ScBiS<sub>3</sub> in No. 11, Sb replacing S (Sb<sub>S</sub>) (next to 3 Bi), sublattice concentration 1/24 | AM05 (remark: doubtful: it includes the strain energy of another functional's geometry) | energy of substitution 1.7 eV
CdHg4Se3Te2 in C2, Bi substituting for Se (site 1 of 3), 1 in 9 | PET-OMat-S (machine-learned potential) | energy of substitution 1.1 eV
Ta3Ni in Pm-3n, Hf substituting for Ta, 1 in 24 | BEEF-vdW | energy of substitution -0.1 eV
antifluorite lithia, Pd replacing Li (Pd<sub>Li</sub>), sublattice concentration 1/32 | r2SCAN+rVV10 (remark: doubtful: the run may have ended in a false, metastable or unconverged electronic or spin state) | energy of substitution 5.6 eV
D019 Ti<sub>3</sub>In in No. 194, Pd replacing In (Pd<sub>In</sub>), sublattice concentration 1/6 | HSE06 (remark: doubtful: it includes the strain energy of another functional's geometry) | energy of substitution 0.4 eV
MgCd4S3Se2 in Cm, Pb substituting for Cd (site 4 of 4), 1 in 16 | r2SCAN | energy of substitution 0.9 eV
FeCoHfSi<sub>2</sub> in No. 119, Ga replacing Co (Ga<sub>Co</sub>), sublattice concentration 1/5 | PBEsol | energy of substitution 2.0 eV
Sn<sub>4</sub>Ge<sub>3</sub>Si<sub>9</sub> in No. 6, Al replacing Sn (Al<sub>Sn</sub>) (next to 2 Si and 2 Sn), sublattice concentration 1/8 | r2SCAN | energy of substitution 0.1 eV
WV<sub>2</sub>O<sub>6</sub> in No. 136, Mo replacing W (Mo<sub>W</sub>), sublattice concentration 1/4 | PBEsol (remark: doubtful) | energy of substitution 0.2 eV
Zr2Ti3VC6 in P4/mmm, Ta substituting for Zr, 1 in 8 | PBEsol | energy of substitution -0.5 eV
SnGeTe<sub>2</sub> in No. 5, Bi replacing Sn (Bi<sub>Sn</sub>) (site 2 of 3), sublattice concentration 1/9 | r2SCAN (remark: doubtful) | energy of substitution 0.7 eV
V<sub>4</sub>ZnGeC<sub>2</sub> in No. 187, S replacing C (S<sub>C</sub>), sublattice concentration 1/8 | SevenNet-0 (machine-learned potential) | energy of substitution 0.4 eV
orthorhombic LaTiO3 in Pnma, Sr substituting for La, 1 in 8 | r2SCAN+SOC | energy of substitution -0.3 eV
BaAg<sub>4</sub>As<sub>2</sub> in No. 136, Si replacing As (Si<sub>As</sub>), sublattice concentration 1/8 | HSE06 | energy of substitution 1.3 eV
stannite Cu2ZnGeSe4 in I-42m, Sb substituting for Ge, 1 in 4 | MACE-MPA-0 (machine-learned potential) | energy of substitution 0.8 eV
Zn7Al in P-6m2, Cd substituting for Zn (site 3 of 3), 1 in 21 | LDA (remark: doubtful: it includes the strain energy of another functional's geometry) | energy of substitution 0.8 eV
Ru<sub>2</sub>NiAg in No. 65, In replacing Ru (In<sub>Ru</sub>), sublattice concentration 1/18 | SG4 (remark: doubtful: it includes the strain energy of another functional's geometry) | energy of substitution -1.2 eV
Zr<sub>3</sub>Ta<sub>4</sub>C<sub>7</sub> in No. 8, Hf replacing Zr (Hf<sub>Zr</sub>) (site 2 of 3), sublattice concentration 1/9 | r2SCAN+SOC (remark: doubtful: it includes the strain energy of another functional's geometry) | energy of substitution -0.2 eV
TaNb<sub>2</sub>WS<sub>8</sub> in No. 25, Sb replacing S (Sb<sub>S</sub>) (next to 1 Nb and 2 Ta), sublattice concentration 1/16 | rVV10 | energy of substitution 2.4 eV
Ba<sub>3</sub>Ir<sub>4</sub>Ge<sub>16</sub> in No. 69, Sr replacing Ba (Sr<sub>Ba</sub>) (18-fold site), sublattice concentration 1/6 | r2SCAN+rVV10 | energy of substitution 0.4 eV
SnSi<sub>5</sub> in No. 156, Al replacing Si (Al<sub>Si</sub>) (site 1 of 10), sublattice concentration 1/30 | r2SCAN | energy of substitution 0.2 eV
Mg2Ta2Ir3 in R-3m, Ru substituting for Ir (11-fold site), 1 in 12 | r2SCAN+SOC (remark: doubtful: it includes the strain energy of another functional's geometry) | energy of substitution 0.9 eV
TaSi<sub>3</sub>C<sub>4</sub> in No. 156, B replacing C (B<sub>C</sub>) (site 3 of 4), sublattice concentration 1/16 | TPSS (remark: doubtful: it includes the strain energy of another functional's geometry) | energy of substitution 1.1 eV
BFN in No. 225, Ta replacing Nb (Ta<sub>Nb</sub>), sublattice concentration 1/4 | HSE06 (remark: not the ground state; doubtful: it includes the strain energy of another functional's geometry) | energy of substitution -0.6 eV